DFT (r2SCAN) predicts that interstitial H near the interface of nitrided SiO2 on the polar faces of 4H-SiC (3.5 Å into the amorphous SiO2 from interface 1, the Si face, (0001), of 4H-SiC against nitrided SiO2, bonded to 1 C at charge +1, bonded to 1 Si at charge -1) (remark: one site in one model; its depth differs with its charge; the same calculation in HSE06 missed its lab check) has an effective correlation energy U for defect charge q = 0 of -3.24 eV.

DFT (r2SCAN) predicts that N_O in amorphous In-Ga-Zn-O (In:Ga:Zn = 4:1:1) (original O-site coordination: 1 Ga + 3 In at 1.98, 2.11, 2.23 and 2.43 Å, respectively) (remark: a learned potential made the glass; not checked against measurements, and a related check on crystals missed; a single hole may be bound too weakly; one site in one model) has a U_eff of 0.03 eV.

HISS predicts that N on O's site in amorphous Ga-Zn oxide (Ga:Zn = 1:2) (at an O site originally bonded to Ga at 1.86 Å, Ga at 1.87 Å, Zn at 2.00 Å) (remark: a learned potential made the glass; not checked against measurements, and a related check on crystals missed; a single hole may be bound too weakly; one site in one model) has a U_eff of 0.11 eV.

DFT (r2SCAN) predicts that N_O in amorphous In-Ga-Zn-O (In:Ga:Zn = 2:1:1) (O site, d(In–O) = 2.02, 2.06, 2.12 Å in the defect-free cell) (remark: a learned potential made the glass; not checked against measurements, and a related check on crystals missed; a single hole may be bound too weakly; one site in one model) has a U_eff of -0.18 eV.

TASK predicts that Ti on Hf's site near the interface of amorphous HfO2 on amorphous SiO2 (0.4 Å into the amorphous HfO2 from interface 2, at a site bonded to 7 O) (remark: one site in one model; not converged with the cell's size; the same calculation in HSE06 missed its lab check) has an effective correlation energy U for defect charge q = -1 of 1.13 eV.

hybrid DFT (HSE06) gives (O₂)_i in a-InGaZnO₄ (3 K/ps quench) (site adjoining a void, optimized at q = 0 to O₂ of spin multiplicity 3, one O with a 2.43 Å bond to Zn, the other with no M–O bond) (remark: a learned potential made the glass; not checked against measurements, and a related check on crystals missed; one site in one model; includes a lasting rearrangement of the glass) a U_eff of 0.16 eV.

DFT (r2SCAN) predicts that N on O's site in amorphous In-Ga oxide (In:Ga = 1:2) (at an O site originally bonded to Ga at 1.93 Å, Ga at 1.95 Å, Ga at 1.97 Å, In at 2.15 Å) (remark: a learned potential made the glass; not checked against measurements, and a related check on crystals missed; a single hole may be bound too weakly; one site in one model; may include the glass's own relaxation; includes a lasting rearrangement of the glass) has a U_eff of 0.41 eV.

HISS gives an interstitial O₂ molecule in a-InGaZnO of composition In:Ga:Zn = 2:1:2 (site adjoining a void, optimized at q = 0 to O₂ of spin multiplicity 3, one O with a 2.57 Å bond to In, the other with no M–O bond) (remark: a learned potential made the glass; not checked against measurements, and a related check on crystals missed; one site in one model) a U_eff of 0.51 eV.

HISS predicts that model 2 of the a-SiO₂/a-InGaZnO₄ interface with a nearby oxygen vacancy (0.5 Å from interface 1 in a-InGaZnO₄, coordinated by 1 In, 1 Si and 1 Zn) (remark: one site in one model; includes a wider rearrangement of the stack; not converged with the cell's size; a lower structure may be missing; the same calculation in HSE06 missed its lab check) has an effective correlation energy U for defect charge q = +1 of -0.63 eV.

HISS predicts that an N vacancy near the interface of Si₃N₄ deposited on the polar faces of GaN (1.4 Å into amorphous Si₃N₄ from interface 2 (N face, (0001̄), of GaN), site bonded to 3 Si) (remark: one site in one model; not converged with the cell's size; the same calculation in HSE06 missed its lab check) has an effective correlation energy U for defect charge q = 0 of -1.07 eV.

HISS predicts that an N vacancy near the interface of Si₃N₄ deposited on the polar faces of Al₀.₂₅Ga₀.₇₅N (1.8 Å into amorphous Si₃N₄ from interface 2 (N face, (0001̄), of Al₀.₂₅Ga₀.₇₅N), site bonded to 3 Si) (remark: one site in one model; the carrier is trapped on other atoms nearby; the same calculation in HSE06 missed its lab check) has an effective correlation energy U for defect charge q = +1 of 0.95 eV and an effective correlation energy U for defect charge q = 0 of -1.18 eV.

HSE06 (relaxed in HSE06) gives O-site N in amorphous In-Ga mixed oxide ([In]:[Ga] = 2:1) (on a threefold-coordinated O site with Ga (1.85, 1.87 Å) and In (2.30 Å) neighbors in the pristine host) (remark: a learned potential made the glass; not checked against measurements, and a related check on crystals missed; one site in one model; may include the glass's own relaxation; the glass itself moved as HSE06 relaxed it) a U_eff of 0.34 eV.

TASK gives a Ga vacancy near the interface of Al2O3 on GaN(0001) (0.8 Å into the GaN from interface 1 (Ga-face (0001) GaN against Al₂O₃), site bonded to 3 N + 1 O) (remark: one site in one model; the defect moves or rebonds away from this site; includes a wider rearrangement of the stack; not converged with the cell's size; a broken-symmetry spin state; the same calculation in HSE06 missed its lab check) an effective correlation energy U for defect charge q = +1 of 0.13 eV and an effective correlation energy U for defect charge q = 0 of -0.95 eV.

HISS gives O-site N in amorphous In-Zn mixed oxide ([In]:[Zn] = 1:3) (at an O site with original bond lengths of 1.96, 1.96 and 1.99 Å (Zn–O) and 2.18 Å (In–O)) (remark: a learned potential made the glass; not checked against measurements, and a related check on crystals missed; a single hole may be bound too weakly; one site in one model; may include the glass's own relaxation) a U_eff of 0.49 eV.

DFT (r2SCAN) predicts that an N vacancy near the interface of Si4O5N2 on Si(001) (3.7 Å into the amorphous Si4O5N2 from interface 2, at a site bonded to 3 Si) (remark: one site in one model; the defect moves or rebonds away from this site; the same calculation in HSE06 missed its lab check) has an effective correlation energy U for defect charge q = 0 of -0.90 eV.

TASK gives a Si dangling-bond defect with one Si–O and two Si–Si back bonds near the interface of the HfO₂/nitrided SiO₂ bilayer on (001)-oriented Si (0.4 Å above the lower Si(001)/SiO₂ interface, in the Si, interface 4) (remark: one site in one model; the same calculation in HSE06 failed its lab check) an effective correlation energy U for defect charge q = 0 of 0.99 eV.